Calculated properties

* Ruddlesden-Popper Sr$_{5}$Ti$_{4}$O$_{13}$ supercell (2 f.u.) containing 2 La and 2 Na on the Sr sublattice, lowest arrangement found, stress-free, space group P1, the ideal Ruddlesden-Popper cell's axes a ≤ b: LDA (remark: not checked against measurements; the cell is polar, so this may be a frozen ferroelectric's response; includes local shifts around the defects) polarization P from ionic displacements and formal charges 1.2 μC/cm2
* perovskite SrZrO3 with 1 Ta for Zr and 1 N for O in 8 formula units, lowest arrangement found, stress-free, space group P1, pseudocubic axes a ≤ b ≤ c: PBEsol (remark: not checked against measurements; the cell is polar, so this may be a frozen ferroelectric's response; includes local shifts around the defects) polarization P from ionic displacements and formal charges 3.7 μC/cm2
* BaTiO$_{3}$ (perovskite, 8 f.u. cell, 2 Nd in place of Ba, 2 Al in place of Ti), one quasi-random cell, stress-free, space group Cm, pseudocubic axes a ≤ b ≤ c: r2SCAN+rVV10 (remark: not checked against measurements; the cell is polar, so this may be a frozen ferroelectric's response; includes local shifts around the defects) polarization P from ionic displacements and formal charges 11.0 μC/cm2
* (La, Cl) co-doped rutile TiO$_{2}$ with 1 La replacing Ti and 1 Cl replacing O in 16 formula units, lowest arrangement found, stress-free, space group Cm, the ideal rutile cell's axes a ≤ b: PBEsol (remark: not checked against measurements; the rutile cell can't hold a distortion that may lower it; functionals disagree on whether it's polar; the cell is polar, so this may be a frozen ferroelectric's response; its symmetry isn't settled; undoped rutile TiO2 comes out much too soft; includes local shifts around the defects) polarization P from ionic displacements and formal charges 25.6 μC/cm2
* a (001) superlattice of perovskite BaTiO3 and CaTiO3, 1 and 1 cation planes in turn, stress-free, space group Pmm2, pseudocubic axes a ≤ b: r2SCAN+rVV10 (remark: not checked against measurements; the cell is polar, so this may be a frozen ferroelectric's response) polarization P from ionic displacements and formal charges 35.7 μC/cm2
* anatase TiO2 with 1 In for Ti and 1 Cl for O in 16 formula units, lowest arrangement found, stress-free, space group Pm, the ideal anatase cell's axes a ≤ b: LDA (remark: not checked against measurements; the cell is polar, so this may be a frozen ferroelectric's response; includes local shifts around the defects) polarization P from ionic displacements and formal charges 3.9 μC/cm2
* Sc-substituted perovskite SrZrO$_{3}$ (1 Sc_Zr + 1 H_i per 8 f.u.), lowest arrangement found, stress-free, space group P1, pseudocubic axes a ≤ b ≤ c: LDA (remark: not checked against measurements; the cell is polar, so this may be a frozen ferroelectric's response; includes local shifts around the defects) polarization P from ionic displacements and formal charges 2.3 μC/cm2
* In-substituted perovskite BaTiO$_{3}$ (1 In_Ti + 1 H_i per 8 f.u.), lowest arrangement found, stress-free, space group P1, pseudocubic axes a ≤ b ≤ c: LDA (remark: not checked against measurements; the cell is polar, so this may be a frozen ferroelectric's response; includes local shifts around the defects) polarization P from ionic displacements and formal charges 15.1 μC/cm2
* perovskite phase of NaTaO$_{3}$, (001) film at +2% biaxial strain, space group P1, pseudocubic axes a ≤ b: r2SCAN+rVV10 (remark: not checked against measurements; the cell is polar, so this may be a frozen ferroelectric's response; the soft mode is very sensitive to the pseudopotentials) polarization P from ionic displacements and formal charges 11.3 μC/cm2
* rutile-structured TiO$_{2}$ with 2 aluminum substituted for titanium and 1 missing oxygen atom per 8 formula units, lowest arrangement found, (110) film strained 50% of the way to the lattice of IrO2, space group Cm, the ideal rutile cell's axes a ≤ b: LDA (remark: not checked against measurements; the film keeps a shear from its dopants' order; undoped rutile TiO2 comes out much too soft; includes local shifts around the defects) polarization P from ionic displacements and formal charges 14.3 μC/cm2
* rutile TiO2 with 4 V for Ti and 1 Ti vacancy in 16 formula units, lowest arrangement found, stress-free, space group C2, the ideal rutile cell's axes a ≤ b: PBEsol (remark: not checked against measurements; functionals disagree on how polar it is; the cell is polar, so this may be a frozen ferroelectric's response; undoped rutile TiO2 comes out much too soft; includes local shifts around the defects) polarization P from ionic displacements and formal charges 6.4 μC/cm2
* a (100) superlattice of rutile TiO2 and SnO2, 7 and 1 cation planes in turn, stress-free, space group P2/m, the ideal rutile cell's axes: r2SCAN+rVV10 (remark: not checked against measurements; the rutile cell can't hold a distortion that may lower it; functionals disagree on whether it's polar; undoped rutile TiO2 comes out much too soft) polarization P from ionic displacements and formal charges 0.0 μC/cm2
* periodic (001) heterostructure of alternating CaTiO$_{3}$ and CaZrO$_{3}$ perovskite layers, 1 and 1 cation planes in turn, stress-free, space group P21, pseudocubic axes a ≤ b: PBEsol (remark: not checked against measurements; the cell is polar, so this may be a frozen ferroelectric's response) polarization P from ionic displacements and formal charges 6.9 μC/cm2
* perovskite CaTiO3 with 1 Na for Ca and 1 Ta for Ti in 8 formula units, one quasi-random cell, stress-free, space group P1, pseudocubic axes a ≤ b ≤ c: LDA (remark: not checked against measurements; the perovskite cell's tilts and polarity may come from its cation order; the cell is polar, so this may be a frozen ferroelectric's response; includes local shifts around the defects) polarization P from ionic displacements and formal charges 8.7 μC/cm2